First-principles data

Pt1 Ti5 Zn2 (#139) by HSE → DOS near E_F (about ±0.2 eV) 0.867 states/eV per atom
Ir2 Rh1(100) surface (#139), thickness t = 6.7 Å by GGA-PBEsol → DOS near E_F (about ±0.2 eV) 1.580 states/eV per atom
Ir1 Ni4 Sc5(101) surface (#123), thickness t = 9.2 Å by r²SCAN → DOS near E_F (about ±0.2 eV) 0.686 states/eV per atom
Al2 Ge2 Tb1 (#164) by r²SCAN → DOS near E_F (about ±0.2 eV) 1.147 states/eV per atom, degree of spin polarisation around E_F -79.73 %, largest atomic spin magnetic moment 5.665 Bohr magnetons
In3 Mg2 Pd4 (#164) by r²SCAN → DOS near E_F (about ±0.2 eV) 0.357 states/eV per atom
Al2 Hf1 Sc4(0001) surface (#166), thickness t = 14.5 Å by LDA (VWN) → DOS near E_F (about ±0.2 eV) 1.353 states/eV per atom
Ga2 Mg1 Sr1 Zn1(100) surface (#119), thickness t = 6.5 Å by r²SCAN → DOS near E_F (about ±0.2 eV) 0.581 states/eV per atom
InNiBi (F-43m), (110) surface, 11.2 Å film by LDA → DOS near E_F (about ±0.2 eV) 0.472 states/eV per atom
Ag1 Ce1 Si2(100) surface (#63), thickness t = 8.3 Å by GGA-PBEsol → DOS near E_F (about ±0.2 eV) 1.947 states/eV per atom, degree of spin polarisation around E_F 59.46 %, largest atomic spin magnetic moment 0.910 Bohr magnetons
Ga2 La1 Pd2 Sc1, thin (10-10)-oriented layer, with a thickness of about 12 Å by GGA-PBEsol → DOS near E_F (about ±0.2 eV) 0.808 states/eV per atom
Ta2NbWC4 (R3m) by r2SCAN+SOC → DOS near E_F (about ±0.2 eV) 0.334 states/eV per atom
ordered HfAs0.5P0.5(11-20) surface (#160), thickness t = 9.1 Å by mBEEF → DOS near E_F (about ±0.2 eV) 0.413 states/eV per atom